Relaxed structures from a DFT study of Cd on Si's site at the perfect 60° dislocation in Si (Fd-3m)

They can include metastable forms and reference structures, such as a clean host or a free molecule. Learned potentials proposed many of the starting structures, and made any amorphous part.

The defect in the dipole's cell (CdSi575, charge +2), relaxed in r2SCAN:
576
Lattice="18.2425 -18.9558 -1.0481 21.6862 18.9558 0.6063 0 0 15.3992" pbc="T T T"
Si 17.618 -2.758 -0.065
Si 23.765 -0.408 -0.146
Si 25.898 0.43 -0.13
Si 19.828 -16.201 0.009
Si 22.111 -15.401 0.021
Si 20.044 -6.721 0.048
Si 15.466 -3.595 0.001
Si 22.092 -3.561 -0.034
Si 24.299 -2.736 -0.007
Si 15.49 -15.431 0.064
Si 15.645 -13.079 0.133
Si 22.278 -13.031 0.071
Si 17.849 -12.25 0.087
Si 24.55 -12.264 0.111
Si 17.893 -9.889 0.104
Si 24.595 -9.868 0.108
Si 20.103 -9.085 0.08
Si 13.495 -6.835 0.141
Si 26.841 -6.636 0.124
Si 15.638 -5.949 0.081
Si 22.255 -5.926 0.05
Si 29.087 -3.264 0.146
Si 11.295 -3.176 0.137
Si 13.54 -9.153 0.17
Si 26.85 -9.063 0.167
Si 29.09 -5.731 0.186
Si 11.339 -9.889 0.34
Si 10.888 -0.928 0.326
Si 31.543 -2.609 0.368
Si 9.127 -6.146 0.473
Si 38.806 -0.425 0.517
Si 32.31 -0.319 0.53
Si 6.913 -6.797 0.597
Si 9.142 -3.86 0.59
Si 34.567 0.394 0.555
Si 34.96 2.738 0.726
Si 4.997 -2.746 0.754
Si 30.803 3.828 0.895
Si 33.028 6.762 0.876
Si 5.438 -0.41 0.967
Si 7.71 0.316 1.035
Si 1.153 0.409 0.973
Si 30.811 6.112 1.001
Si 8.4 2.626 1.132
Si 28.6 9.852 1.125
Si 28.695 2.976 1.241
Si 29.141 0.703 1.308
Si 10.838 3.299 1.341
Si 10.839 5.753 1.296
Si 26.47 6.741 1.276
Si 13.084 9.071 1.316
Si 26.415 9.076 1.273
Si 24.307 13.058 1.341
Si 17.671 5.916 1.432
Si 24.3 5.923 1.384
Si 13.091 6.644 1.359
Si 19.885 6.709 1.427
Si 19.834 9.073 1.399
Si 15.341 9.868 1.375
Si 22.048 9.873 1.369
Si 22.098 12.234 1.393
Si 15.389 12.264 1.377
Si 17.664 13.023 1.414
Si 24.466 15.412 1.42
Si 15.613 2.731 1.495
Si 22.303 2.743 1.537
Si 17.824 3.549 1.514
Si 24.462 3.574 1.466
Si 17.836 15.391 1.469
Si 20.123 16.188 1.476
Si 13.965 -0.451 1.672
Si 20.5 -0.416 1.738
Si 16.104 0.393 1.663
Si 27.159 -0.326 1.808
Si 22.67 0.399 1.757
Si 18.765 -15.401 1.946
Si 18.743 -3.567 1.877
Si 25.525 -3.513 1.948
Si 14.368 -2.801 1.918
Si 20.929 -2.761 1.87
Si 16.532 -16.236 1.971
Si 18.936 -13.04 2.003
Si 21.172 -12.239 1.997
Si 21.22 -9.87 2.006
Si 16.797 -9.098 2.033
Si 23.456 -9.082 2.023
Si 16.733 -6.743 2.008
Si 23.412 -6.704 1.987
Si 18.918 -5.928 1.965
Si 25.645 -5.891 2.027
Si 12.357 -3.907 2.044
Si 27.762 -2.63 2.019
Si 14.583 -12.262 2.064
Si 14.614 -9.926 2.092
Si 27.974 -9.911 2.111
Si 30.226 -6.603 2.136
Si 12.433 -6.189 2.117
Si 32.519 -5.872 2.25
Si 10.236 -9.166 2.299
Si 32.647 -3.485 2.294
Si 10.227 -6.867 2.362
Si 34.998 -2.759 2.357
Si 31.252 0.676 2.368
Si 5.867 -5.971 2.542
Si 8.126 -2.95 2.546
Si 35.55 -0.435 2.472
Si 37.804 0.379 2.471
Si 5.942 -3.644 2.649
Si 33.971 3.614 2.67
Si 10.841 -0.894 2.77
Si 31.769 2.932 2.767
Si 34.065 5.942 2.774
Si 2.197 -0.4 2.9
Si 4.482 0.406 2.935
Si 8.565 -0.666 2.956
Si 4.958 2.745 2.994
Si 29.718 6.819 2.965
Si 29.696 9.121 3.029
Si 7.301 3.471 3.059
Si 7.422 5.863 3.093
Si 27.57 5.979 3.195
Si 9.709 6.609 3.197
Si 11.961 9.916 3.221
Si 25.322 9.899 3.193
Si 25.353 12.233 3.244
Si 12.142 2.632 3.32
Si 27.679 3.639 3.267
Si 14.28 5.885 3.305
Si 16.515 6.696 3.343
Si 23.194 6.72 3.306
Si 16.478 9.077 3.309
Si 23.139 9.075 3.285
Si 18.718 9.861 3.322
Si 18.773 12.23 3.336
Si 21.014 13.027 3.327
Si 25.561 2.777 3.405
Si 14.388 3.501 3.382
Si 21.172 3.557 3.44
Si 21.004 5.915 3.357
Si 21.196 15.389 3.392
Si 23.439 16.217 3.369
Si 12.681 0.313 3.5
Si 18.984 2.75 3.46
Si 17.199 -0.42 3.633
Si 19.361 0.401 3.632
Si 23.888 -0.402 3.695
Si 26.053 0.467 3.71
Si 15.476 -3.599 3.846
Si 22.095 -3.558 3.816
Si 11.216 -2.993 3.849
Si 17.625 -2.763 3.791
Si 24.311 -2.747 3.842
Si 19.832 -16.2 3.862
Si 15.477 -15.434 3.902
Si 22.11 -15.395 3.871
Si 22.277 -13.028 3.921
Si 17.846 -12.254 3.934
Si 20.101 -9.087 3.928
Si 20.045 -6.721 3.895
Si 15.637 -5.955 3.936
Si 22.257 -5.925 3.898
Si 15.637 -13.079 3.972
Si 24.548 -12.263 3.959
Si 17.89 -9.892 3.953
Si 24.593 -9.871 3.957
Si 13.544 -9.184 4.048
Si 26.849 -9.071 4.018
Si 13.509 -6.873 4.045
Si 26.837 -6.648 3.974
Si 29.089 -5.76 4.039
Si 29.077 -3.314 3.993
Si 11.338 -9.908 4.193
Si 31.516 -2.649 4.209
Si 9.136 -6.095 4.311
Si 32.129 -0.33 4.282
Si 6.923 -6.761 4.44
Si 9.135 -3.798 4.414
Si 38.829 -0.435 4.383
Si 34.451 0.401 4.358
Si 5.02 -2.748 4.619
Si 34.939 2.731 4.565
Si 33.018 6.74 4.73
Si 1.15 0.412 4.824
Si 30.807 3.779 4.759
Si 5.539 -0.422 4.857
Si 30.804 6.076 4.855
Si 7.88 0.295 4.973
Si 8.433 2.632 4.993
Si 28.601 9.887 4.971
Si 26.439 6.82 5.082
Si 26.402 9.137 5.1
Si 10.854 3.307 5.199
Si 10.846 5.757 5.15
Si 24.297 5.934 5.227
Si 13.095 6.646 5.21
Si 13.086 9.072 5.166
Si 19.834 9.074 5.248
Si 15.343 9.866 5.227
Si 22.049 9.876 5.216
Si 22.1 12.237 5.243
Si 15.392 12.258 5.23
Si 24.314 13.051 5.193
Si 15.6 2.732 5.34
Si 28.722 2.942 5.261
Si 24.451 3.581 5.313
Si 17.666 5.914 5.282
Si 19.882 6.708 5.276
Si 17.668 13.016 5.266
Si 17.843 15.381 5.322
Si 24.481 15.409 5.278
Si 20.126 16.182 5.328
Si 22.297 2.75 5.376
Si 17.817 3.546 5.361
Si 13.826 -0.497 5.495
Si 15.99 0.381 5.497
Si 20.527 -0.414 5.562
Si 22.692 0.405 5.558
Si 18.748 -3.57 5.73
Si 20.933 -2.761 5.718
Si 27.234 -0.329 5.689
Si 16.52 -16.236 5.813
Si 18.759 -15.405 5.794
Si 21.17 -12.241 5.848
Si 23.412 -6.704 5.837
Si 18.926 -5.929 5.815
Si 12.283 -3.738 5.806
Si 25.53 -3.51 5.8
Si 14.369 -2.804 5.756
Si 18.931 -13.043 5.852
Si 14.597 -12.276 5.918
Si 21.218 -9.872 5.856
Si 16.802 -9.096 5.884
Si 23.456 -9.084 5.874
Si 16.742 -6.741 5.858
Si 12.385 -6.062 5.931
Si 25.647 -5.891 5.879
Si 27.78 -2.643 5.868
Si 14.63 -9.95 5.952
Si 27.974 -9.91 5.963
Si 30.227 -6.61 5.992
Si 10.24 -9.145 6.137
Si 32.519 -5.874 6.101
Si 32.643 -3.487 6.142
Si 10.219 -6.844 6.201
Si 34.992 -2.76 6.199
Si 35.489 -0.427 6.278
Si 37.769 0.38 6.3
Si 31.381 0.645 6.261
Si 5.883 -5.96 6.399
Si 8.188 -2.947 6.42
Si 29.096 0.864 6.398
Si 5.986 -3.631 6.514
Si 34.004 3.622 6.527
Si 31.817 2.933 6.628
Si 34.077 5.947 6.626
Si 2.182 -0.402 6.736
Si 4.445 0.415 6.748
Si 4.957 2.748 6.838
Si 29.709 6.847 6.799
Si 8.768 -0.721 6.914
Si 7.301 3.484 6.901
Si 7.421 5.871 6.939
Si 29.701 9.145 6.866
Si 27.505 6.159 7.022
Si 9.708 6.613 7.047
Si 27.574 3.876 7.052
Si 23.14 9.083 7.134
Si 11.962 9.913 7.075
Si 25.328 9.899 7.055
Si 25.366 12.237 7.101
Si 12.146 2.602 7.18
Si 25.555 2.788 7.243
Si 14.386 3.493 7.237
Si 14.277 5.879 7.158
Si 21.006 5.917 7.204
Si 16.513 6.693 7.195
Si 23.194 6.73 7.152
Si 16.477 9.074 7.162
Si 18.718 9.858 7.175
Si 18.771 12.226 7.19
Si 21.012 13.022 7.179
Si 21.19 15.383 7.244
Si 23.429 16.213 7.214
Si 18.981 2.751 7.305
Si 21.168 3.557 7.285
Si 17.194 -0.416 7.441
Si 12.745 0.288 7.425
Si 19.367 0.401 7.448
Si 23.807 -0.402 7.519
Si 25.951 0.441 7.511
Si 17.616 -2.757 7.633
Si 19.83 -16.204 7.711
Si 22.112 -15.402 7.722
Si 20.045 -6.721 7.748
Si 22.257 -5.924 7.748
Si 15.465 -3.595 7.7
Si 22.095 -3.558 7.665
Si 24.305 -2.738 7.687
Si 15.49 -15.435 7.758
Si 15.643 -13.083 7.83
Si 22.278 -13.032 7.771
Si 17.847 -12.252 7.785
Si 24.55 -12.266 7.812
Si 17.892 -9.891 7.803
Si 24.595 -9.871 7.809
Si 20.102 -9.085 7.779
Si 13.496 -6.832 7.839
Si 26.84 -6.642 7.826
Si 15.638 -5.948 7.78
Si 29.09 -3.3 7.849
Si 11.296 -3.172 7.837
Si 13.541 -9.15 7.868
Si 26.85 -9.068 7.87
Si 29.093 -5.752 7.893
Si 11.342 -9.881 8.036
Si 10.888 -0.925 8.028
Si 31.537 -2.634 8.063
Si 9.128 -6.139 8.173
Si 38.805 -0.428 8.227
Si 32.23 -0.329 8.186
Si 34.508 0.394 8.233
Si 6.914 -6.785 8.298
Si 9.143 -3.855 8.29
Si 34.961 2.728 8.419
Si 4.998 -2.748 8.456
Si 30.801 3.847 8.574
Si 33.029 6.771 8.57
Si 5.441 -0.411 8.67
Si 7.712 0.315 8.737
Si 1.154 0.406 8.678
Si 30.813 6.129 8.687
Si 8.401 2.625 8.834
Si 28.597 9.866 8.826
Si 29.043 0.915 8.855
Si 28.637 3.166 8.956
Si 10.839 3.299 9.042
Si 10.84 5.752 8.997
Si 26.428 6.824 8.987
Si 13.085 9.07 9.019
Si 26.395 9.138 8.982
Si 24.31 13.051 9.042
Si 24.437 3.59 9.149
Si 17.671 5.917 9.131
Si 24.284 5.941 9.078
Si 13.092 6.644 9.062
Si 19.886 6.709 9.126
Si 19.836 9.073 9.099
Si 15.342 9.867 9.08
Si 22.05 9.873 9.069
Si 22.099 12.233 9.094
Si 15.389 12.262 9.085
Si 17.665 13.021 9.118
Si 24.469 15.407 9.121
Si 15.614 2.732 9.193
Si 22.287 2.751 9.226
Si 17.824 3.551 9.211
Si 17.835 15.39 9.175
Si 20.122 16.185 9.18
Si 13.965 -0.449 9.372
Si 20.498 -0.414 9.414
Si 16.104 0.394 9.362
Si 22.666 0.407 9.412
Si 27.172 -0.286 9.46
Si 18.762 -15.401 9.643
Si 18.743 -3.566 9.575
Si 25.535 -3.49 9.645
Si 14.369 -2.8 9.618
Si 20.928 -2.758 9.565
Si 16.526 -16.237 9.669
Si 18.935 -13.039 9.701
Si 21.172 -12.236 9.695
Si 21.222 -9.867 9.705
Si 16.797 -9.097 9.732
Si 23.459 -9.076 9.723
Si 16.734 -6.743 9.707
Si 23.418 -6.695 9.686
Si 18.919 -5.927 9.664
Si 25.651 -5.875 9.726
Si 12.357 -3.905 9.743
Si 27.777 -2.597 9.705
Si 14.583 -12.261 9.76
Si 14.614 -9.924 9.79
Si 27.973 -9.911 9.814
Si 30.224 -6.605 9.846
Si 12.434 -6.187 9.815
Si 10.238 -9.161 9.996
Si 32.515 -5.868 9.958
Si 32.634 -3.478 10.004
Si 31.159 0.715 9.998
Si 10.229 -6.862 10.061
Si 34.985 -2.758 10.058
Si 5.867 -5.97 10.247
Si 8.127 -2.949 10.248
Si 35.494 -0.426 10.161
Si 37.769 0.382 10.165
Si 5.943 -3.644 10.352
Si 31.776 2.939 10.433
Si 33.976 3.616 10.354
Si 10.843 -0.894 10.473
Si 34.065 5.944 10.465
Si 2.201 -0.403 10.602
Si 4.484 0.405 10.636
Si 8.567 -0.666 10.658
Si 4.958 2.744 10.696
Si 29.718 6.83 10.656
Si 29.698 9.13 10.725
Si 7.301 3.471 10.76
Si 7.422 5.863 10.794
Si 27.611 3.762 10.945
Si 27.538 6.077 10.894
Si 9.709 6.608 10.899
Si 11.96 9.915 10.926
Si 25.317 9.911 10.919
Si 12.144 2.631 11.021
Si 14.281 5.884 11.007
Si 16.517 6.695 11.045
Si 23.189 6.723 11.01
Si 16.48 9.075 11.012
Si 23.136 9.077 10.989
Si 18.721 9.858 11.024
Si 18.775 12.228 11.039
Si 25.351 12.242 10.958
Si 21.016 13.025 11.029
Si 25.528 2.815 11.088
Si 14.39 3.5 11.083
Si 21.167 3.557 11.14
Si 21.002 5.916 11.059
Si 21.197 15.386 11.094
Si 23.441 16.213 11.071
Si 12.683 0.312 11.202
Si 18.981 2.75 11.159
Si 17.207 -0.419 11.329
Si 19.373 0.403 11.323
Si 25.991 0.5 11.332
Si 23.848 -0.387 11.351
Si 15.477 -3.598 11.545
Si 22.097 -3.551 11.513
Si 17.627 -2.762 11.49
Si 24.309 -2.724 11.532
Si 19.827 -16.199 11.56
Si 15.471 -15.433 11.598
Si 22.107 -15.394 11.57
Si 22.276 -13.026 11.62
Si 17.846 -12.252 11.632
Si 20.103 -9.083 11.627
Si 20.047 -6.717 11.594
Si 15.638 -5.954 11.635
Si 22.26 -5.918 11.596
Si 11.217 -2.995 11.55
Si 15.637 -13.076 11.67
Si 24.547 -12.26 11.659
Si 17.892 -9.889 11.651
Si 24.594 -9.866 11.657
Si 13.546 -9.183 11.747
Si 26.848 -9.064 11.718
Si 13.51 -6.873 11.744
Si 26.836 -6.637 11.675
Si 29.083 -5.742 11.742
Si 29.07 -3.285 11.693
Si 11.339 -9.908 11.889
Si 31.498 -2.615 11.914
Si 9.137 -6.098 12.012
Si 32.027 -0.269 11.975
Si 6.924 -6.767 12.143
Si 9.136 -3.8 12.116
Si 38.815 -0.431 12.072
Si 34.393 0.415 12.058
Si 5.021 -2.748 12.321
Si 34.928 2.741 12.261
Si 30.82 3.776 12.422
Si 33.023 6.74 12.424
Si 1.141 0.413 12.517
Si 30.807 6.074 12.538
Si 5.541 -0.423 12.558
Si 7.881 0.294 12.674
Si 8.434 2.631 12.694
Si 28.603 9.88 12.675
Si 28.73 2.91 12.768
Si 26.44 6.815 12.823
Si 26.404 9.135 12.825
Si 10.855 3.306 12.9
Si 10.846 5.757 12.851
Si 24.293 5.936 12.933
Si 13.095 6.646 12.912
Si 13.086 9.071 12.869
Si 15.343 9.867 12.928
Si 22.049 9.873 12.922
Si 22.1 12.235 12.947
Si 15.39 12.261 12.932
Si 24.313 13.053 12.905
Si 15.602 2.729 13.042
Si 24.44 3.583 13.021
Si 17.668 5.911 12.984
Si 19.884 6.705 12.981
Si 19.835 9.071 12.951
Si 17.666 13.018 12.965
Si 17.838 15.384 13.02
Si 24.482 15.41 12.984
Si 20.122 16.183 13.025
Si 22.288 2.751 13.08
Si 17.82 3.542 13.064
Si 13.832 -0.499 13.195
Si 15.999 0.38 13.197
Si 20.533 -0.41 13.261
Si 26.962 -0.302 13.348
Si 22.699 0.409 13.258
Si 18.751 -3.566 13.429
Si 20.936 -2.756 13.418
Si 16.512 -16.233 13.512
Si 18.754 -15.403 13.492
Si 21.17 -12.238 13.546
Si 23.415 -6.693 13.537
Si 18.93 -5.924 13.515
Si 12.283 -3.743 13.506
Si 25.53 -3.475 13.496
Si 14.369 -2.807 13.456
Si 18.931 -13.04 13.551
Si 14.617 -12.254 13.618
Si 21.22 -9.867 13.555
Si 16.81 -9.086 13.583
Si 23.458 -9.076 13.573
Si 16.747 -6.733 13.557
Si 12.383 -6.068 13.632
Si 25.651 -5.871 13.579
Si 27.776 -2.572 13.557
Si 14.641 -9.934 13.651
Si 27.974 -9.907 13.661
Si 30.224 -6.598 13.691
Si 10.238 -9.159 13.837
Si 32.515 -5.859 13.797
Si 32.637 -3.466 13.84
Si 10.217 -6.854 13.901
Si 34.988 -2.753 13.896
Si 35.476 -0.419 13.965
Si 37.76 0.384 13.989
Si 31.572 0.779 14.049
Si 5.884 -5.964 14.101
Si 8.188 -2.949 14.121
Cd 29.108 0.69 14.067
Si 5.987 -3.634 14.214
Si 34.045 3.672 14.227
Si 31.856 3.041 14.326
Si 34.101 5.985 14.327
Si 2.177 -0.397 14.43
Si 4.442 0.418 14.444
Si 4.956 2.75 14.536
Si 29.72 6.816 14.496
Si 8.768 -0.723 14.614
Si 7.3 3.486 14.599
Si 7.42 5.873 14.638
Si 29.699 9.121 14.567
Si 27.641 3.705 14.705
Si 27.549 6.029 14.705
Si 9.708 6.615 14.746
Si 23.142 9.077 14.84
Si 11.961 9.92 14.773
Si 25.332 9.892 14.773
Si 25.367 12.232 14.811
Si 12.146 2.6 14.88
Si 25.551 2.772 14.944
Si 14.387 3.49 14.937
Si 14.278 5.876 14.858
Si 21.01 5.913 14.91
Si 16.513 6.691 14.895
Si 23.198 6.723 14.863
Si 16.477 9.072 14.86
Si 18.716 9.857 14.874
Si 18.77 12.226 14.888
Si 21.011 13.024 14.878
Si 21.189 15.385 14.941
Si 23.426 16.219 14.913
Si 18.985 2.748 15.011
Si 21.174 3.552 14.997
Si 17.204 -0.416 15.145
Si 12.746 0.286 15.123
Si 19.381 0.4 15.156
